Simulation summary

rhombohedral Li7TaO6 (R3) | AM05 | calculated smallest direct gap 4.685 eV